Simulation summary

AgZrSe2 (space group P-3m1)
functional: optB88-vdW
second-order elastic constant C13: 56.89 GPa
second-order elastic constant C33: 99.85 GPa
second-order elastic constant C44: 17.69 GPa
Poisson's ratio from the Hill-averaged bulk and shear moduli: 0.361
longitudinal wave speed c_L in a polycrystal: 3.895 km/s
speed of sound (shear waves, polycrystal): 1.816 km/s

KTlI2 (space group R3m)
functional: hybrid DFT (HSE06)
second-order elastic constant C13: 9.25 GPa
second-order elastic constant C33: 24.04 GPa
second-order elastic constant C44: 7.10 GPa
Poisson's ratio from the Hill-averaged bulk and shear moduli: 0.310
longitudinal wave speed c_L in a polycrystal: 2.068 km/s
speed of sound (shear waves, polycrystal): 1.085 km/s

rhombohedral CuLaPdZn (space group R3m)
functional: DFT (PBEsol)
second-order elastic constant C13: 55.74 GPa
second-order elastic constant C33: 115.2 GPa
second-order elastic constant C44: 24.48 GPa
Poisson's ratio from the Hill-averaged bulk and shear moduli: 0.334
longitudinal wave speed c_L in a polycrystal: 3.941 km/s
speed of sound (shear waves, polycrystal): 1.969 km/s

hexagonal AgCsTe (space group P-6m2)
functional: DFT-LDA
second-order elastic constant C13: 14.44 GPa
second-order elastic constant C33: 38.36 GPa
second-order elastic constant C44: 14.45 GPa
Poisson's ratio from the Hill-averaged bulk and shear moduli: 0.277
longitudinal wave speed c_L in a polycrystal: 3.110 km/s
speed of sound (shear waves, polycrystal): 1.727 km/s

Ni2AgZn (space group P4/mmm)
functional: HSE03
second-order elastic constant C13: 126.7 GPa
second-order elastic constant C33: 160.0 GPa
second-order elastic constant C44: 92.90 GPa
Poisson's ratio from the Hill-averaged bulk and shear moduli: 0.333
longitudinal wave speed c_L in a polycrystal: 4.699 km/s
speed of sound (shear waves, polycrystal): 2.349 km/s

tetragonal AlCu2Pd (space group P4/mmm)
functional: DFT (PBEsol)
second-order elastic constant C13: 139.0 GPa
second-order elastic constant C33: 210.8 GPa
second-order elastic constant C44: 87.04 GPa
Poisson's ratio from the Hill-averaged bulk and shear moduli: 0.342

trigonal Cd2HgMg3Se6 (space group P3m1)
functional: DFT (PBEsol)
second-order elastic constant C13: 35.96 GPa
second-order elastic constant C33: 74.94 GPa
second-order elastic constant C44: 12.65 GPa
Poisson's ratio from the Hill-averaged bulk and shear moduli: 0.368
longitudinal wave speed c_L in a polycrystal: 3.736 km/s
speed of sound (shear waves, polycrystal): 1.709 km/s

KLiMgTe2 (space group P3m1)
functional: LDA+U
second-order elastic constant C13: 14.98 GPa
second-order elastic constant C33: 40.58 GPa
second-order elastic constant C44: 16.64 GPa
Poisson's ratio from the Hill-averaged bulk and shear moduli: 0.260
longitudinal wave speed c_L in a polycrystal: 3.551 km/s
speed of sound (shear waves, polycrystal): 2.022 km/s

ZrAu2 (space group I4/mmm)
functional: DFT (PBEsol)
second-order elastic constant C13: 129.2 GPa
second-order elastic constant C33: 292.5 GPa
second-order elastic constant C44: 68.62 GPa
Poisson's ratio from the Hill-averaged bulk and shear moduli: 0.399

trigonal Cd2MgS6Zn3 (space group P3m1)
functional: DFT (PBEsol)
second-order elastic constant C13: 44.92 GPa
second-order elastic constant C33: 122.0 GPa
second-order elastic constant C44: 18.92 GPa
Poisson's ratio from the Hill-averaged bulk and shear moduli: 0.344
longitudinal wave speed c_L in a polycrystal: 4.898 km/s
speed of sound (shear waves, polycrystal): 2.387 km/s

trigonal Ag2MgTe2 (space group P-3m1)
functional: DFT (r2SCAN)
second-order elastic constant C13: 35.28 GPa
second-order elastic constant C33: 98.58 GPa
second-order elastic constant C44: 26.99 GPa
Poisson's ratio from the Hill-averaged bulk and shear moduli: 0.324
longitudinal wave speed c_L in a polycrystal: 3.532 km/s
speed of sound (shear waves, polycrystal): 1.803 km/s

bct Sn (space group I4/mmm)
functional: DFT (PBEsol)
second-order elastic constant C13: 52.86 GPa
second-order elastic constant C33: 73.81 GPa
second-order elastic constant C44: 15.07 GPa
Poisson's ratio from the Hill-averaged bulk and shear moduli: 0.394
expt.: Sn (I41/amd): Poisson's ratio 0.33 (293 K, annealed)

tetragonal BaN2 (space group I4/mmm)
functional: DFT (PBEsol)
second-order elastic constant C13: 14.14 GPa
second-order elastic constant C33: 261.4 GPa
second-order elastic constant C44: 12.28 GPa
Poisson's ratio from the Hill-averaged bulk and shear moduli: 0.319

hexagonal AuHfZn (space group P-6m2)
functional: DFT (PBEsol)
second-order elastic constant C13: 96.87 GPa
second-order elastic constant C33: 178.6 GPa
second-order elastic constant C44: 42.49 GPa
Drude ħω_p (rms average over x, y and z): 5.566 eV
free-carrier plasma energy in the ab plane: 3.995 eV
Drude plasma energy ħω_p along the c axis: 7.812 eV

tetragonal GeHgNa2Se4 (space group I-42m)
functional: DFT (PBEsol)
second-order elastic constant C13: 13.80 GPa
second-order elastic constant C33: 76.42 GPa
second-order elastic constant C44: 8.30 GPa
Poisson's ratio from the Hill-averaged bulk and shear moduli: 0.324
longitudinal wave speed c_L in a polycrystal: 2.797 km/s
speed of sound (shear waves, polycrystal): 1.428 km/s

hexagonal Co2NbRu3 (space group P-6m2)
functional: DFT (PBEsol)
second-order elastic constant C13: 173.1 GPa
second-order elastic constant C33: 485.0 GPa
second-order elastic constant C44: 75.31 GPa
maximum local spin moment: 1.032 μB
Poisson's ratio from the Hill-averaged bulk and shear moduli: 0.362
longitudinal wave speed c_L in a polycrystal: 5.893 km/s

MgZn5O6 (space group P31m)
functional: DFT (PBEsol)
second-order elastic constant C13: 105.4 GPa
second-order elastic constant C33: 204.0 GPa
second-order elastic constant C44: 37.69 GPa
Poisson's ratio from the Hill-averaged bulk and shear moduli: 0.367
longitudinal wave speed c_L in a polycrystal: 6.092 km/s
speed of sound (shear waves, polycrystal): 2.792 km/s

tetragonal HgRb2Se4Si (space group I-42m)
functional: HISS
second-order elastic constant C13: 7.94 GPa
second-order elastic constant C33: 79.24 GPa
second-order elastic constant C44: 6.07 GPa
Poisson's ratio from the Hill-averaged bulk and shear moduli: 0.299
longitudinal wave speed c_L in a polycrystal: 2.688 km/s
speed of sound (shear waves, polycrystal): 1.439 km/s

tetragonal IrTi2 (space group I4/mmm)
functional: hybrid DFT (HSE06)
second-order elastic constant C13: 140.5 GPa
second-order elastic constant C33: 292.8 GPa
second-order elastic constant C44: 145.6 GPa
Poisson's ratio from the Hill-averaged bulk and shear moduli: 0.245
longitudinal wave speed c_L in a polycrystal: 5.961 km/s
speed of sound (shear waves, polycrystal): 3.463 km/s

trigonal HfS3Se5Zr3 (space group P3m1)
functional: r2SCAN+D3(BJ)
second-order elastic constant C13: 8.51 GPa
second-order elastic constant C33: 37.35 GPa
second-order elastic constant C44: 10.49 GPa
Poisson's ratio from the Hill-averaged bulk and shear moduli: 0.219

tetragonal RhRu2Ta (space group I-4m2)
functional: DFT (PBEsol)
second-order elastic constant C13: 232.8 GPa
second-order elastic constant C33: 436.8 GPa
second-order elastic constant C44: 198.0 GPa
Drude ħω_p (rms average over x, y and z): 5.891 eV
free-carrier plasma energy in the ab plane: 5.980 eV
Drude plasma energy ħω_p along the c axis: 5.707 eV

KSrSb (space group P63/mmc)
functional: DFT (PBEsol)
second-order elastic constant C13: 12.92 GPa
second-order elastic constant C33: 43.64 GPa
second-order elastic constant C44: 20.61 GPa
Poisson's ratio from the Hill-averaged bulk and shear moduli: 0.232
longitudinal wave speed c_L in a polycrystal: 3.536 km/s
speed of sound (shear waves, polycrystal): 2.090 km/s

rhombohedral LiNbO6Te (space group R3)
functional: DFT (PBEsol)
second-order elastic constant C13: 78.67 GPa
second-order elastic constant C33: 256.6 GPa
second-order elastic constant C44: 122.0 GPa
Poisson's ratio from the Hill-averaged bulk and shear moduli: 0.167
longitudinal wave speed c_L in a polycrystal: 6.750 km/s
speed of sound (shear waves, polycrystal): 4.268 km/s

tetragonal FKRb2Te (space group P4/mmm)
functional: DFT (PBEsol)
second-order elastic constant C13: 11.44 GPa
second-order elastic constant C33: 39.23 GPa
second-order elastic constant C44: 13.51 GPa
Poisson's ratio from the Hill-averaged bulk and shear moduli: 0.238
longitudinal wave speed c_L in a polycrystal: 3.207 km/s
speed of sound (shear waves, polycrystal): 1.879 km/s